First-principles data

LDA predicts that MnPtSe3S (space group Pm, monoclinic) (120° magnetic spiral) has a density of states within about 0.4 eV of the Fermi level of 0.496 states/eV per atom, a largest spin moment on one atom of 2.505 μB and an energy relative to the parallel start of -11.70 meV per Mn atom. PBEsol predicts that Ba3Cu6SiGe2 (space group C2/m) (C2/m order with 67% unlike pairs) has a density of states within about 0.4 eV of the Fermi level of 0.453 states/eV per atom. r²SCAN gives InGa6As5Bi2 (space group Imm2, orthorhombic) (+2.25% biaxial strain parallel to (001)) a density of states within about 0.4 eV of the Fermi level of 0.057 states/eV per atom, an energy relative to the unstrained cell of 7.106 meV/atom and a mean in-plane stress, positive in tension of 1.967 GPa. r²SCAN gives BaTiRuO6 (space group P312) a density of states within about 0.4 eV of the Fermi level of 0.292 states/eV per atom, a spin polarisation near the Fermi level of 99.09 % and a largest spin moment on one atom of 1.453 μB. SOGGA predicts that MoW5Ir4Ni2 (space group Cm) (+2.4% biaxial strain in the (001) plane, other dimensions held) has a density of states within about 0.4 eV of the Fermi level of 0.811 states/eV per atom. PBEsol gives Co21NiPt2 (space group Immm) (at 3 GPa) a density of states within about 0.4 eV of the Fermi level of 1.135 states/eV per atom, a spin polarisation near the Fermi level of -59.14 % and a largest spin moment on one atom of 1.738 μB. HSE06 gives BaSr2CaMg4Co4Sn8 (space group I4/mmm) (on the lattice of BaSr2CaMg4Co4Ga8) a density of states within about 0.4 eV of the Fermi level of 0.326 states/eV per atom. PBEsol+SOC predicts that Rh2CoBi (space group I4/mmm, tetragonal) (uud spin arrangement) has a density of states within about 0.4 eV of the Fermi level of 1.034 states/eV per atom, a largest spin moment on one atom of 1.606 μB, a largest orbital moment on one atom, in size of 0.103 μB and an energy relative to the parallel start of 65.47 meV per Co atom.